First-principles data

| Compound | Symmetry | System | Theory | Remark | Result |
|---|---|---|---|---|---|
| CuZnO2 | No. 156 | - | SOGGA | - | volume 11 Å³/atom |
| Cr4InTe8 | F-43m | spins parallel | GGA-PBEsol | - | volume 27 Å³/atom |
| elpasolite Cs2KVF6 | - | - | SCAN | - | density of states within about 0.2 eV of the Fermi level 0.828 states/eV per atom; spin polarisation near the Fermi level 100 %; largest spin moment on one atom 1.866 μB |
| NaLuTe2 | R-3m | - | TASK | - | calculated band gap 2.2 eV |
| Ti5Al2C3 MAX phase | - | biaxial ε_∥ = -1%, (11-20) plane | HSE | - | density of states within about 0.2 eV of the Fermi level 0.228 states/eV per atom |
| Cs2AuRhCl6 | No. 225 | - | r²SCAN | - | density 4.944 g/cm³; mean distance to the nearest neighbour 2.666 Å; lattice constant a 10.15 Å; mean distance from the Au site to its 6 nearest neighbours 2.675 Å |
| TiCo6Pt5 | No. 65 | - | GGA-PBEsol | - | density of states within about 0.4 eV of the Fermi level 1.177 states/eV per atom; spin polarisation near the Fermi level -50.53 %; shear modulus (Hill average) 117.9 GPa; Young's modulus (Hill average) 304.1 GPa; largest spin moment on one atom 1.533 μB; Poisson's ratio (Hill average) 0.290 |
| YNb2Al4 | No. 139 | - | LDA+U | - | density of states within about 0.2 eV of the Fermi level 0.566 states/eV per atom |
| CaTiAs2O8 | C2/m | - | WC | - | calculated band gap 2.0 eV |
| CrB3 | R-3m | - | r²SCAN | - | formation energy -0.2 eV/atom |
| YAu4Ag2 | I4/mmm | - | GGA-PBEsol | - | reflectance at 589 nm 69.35 %; refractive index at 589 nm 1.278; extinction coefficient at 589 nm 3.390; extinction coefficient at 193 nm 1.652 |
| Ta3Mo5 | Imm2 | at 4 GPa | r²SCAN | - | calculated band gap 0.0 eV |
| BaSrTi2O6 (BST 50/50) | No. 99 | - | rigid-ion Morse (force field) | doubtful | volume 12 Å³/atom |
| AgInSeS | No. 160 | - | r²SCAN | - | formation energy -0.5 eV/atom |
| Sr3PtIn3Sn2 | No. 189 | - | r²SCAN | - | formation energy -0.7 eV/atom |
| GeH3F2NOS | No. 2 | under 0.5 GPa pressure | r²SCAN+D3(BJ) | - | calculated smallest direct gap 5.898 eV |